{"compound": "two-atom system of uncharged Cu and Sn in free space", "system": "lowest of the calculated electronic states", "method": "scalar-relativistic r2SCAN", "E(HOMO) at a distance of 0.7 Å [eV]": -5.76, "E(HOMO) at a distance of 0.8 Å [eV]": -6.52, "E(HOMO) at a distance of 0.9 Å [eV]": -6.13, "E(HOMO) at a distance of 1 Å [eV]": -4.99, "E(HOMO) at a distance of 1.1 Å [eV]": -5.06, "E(HOMO) at a distance of 1.2 Å [eV]": -5.32}
{"compound": "α-AlF3 (11-20) surface", "system": "reaction Al* + 3 F* + Ga(NMe2)3(g) → Al vacancy + AlF2(NMe2)(g) + GaF(NMe2)2(g) at a top Al atom (originally bonded to 5 F), A = 1.39 nm² per surface cell", "method": "r2SCAN+rVV10", "remark": "this method missed its lab check on which materials etch", "ΔE_overall per atom removed [eV]": 4.44}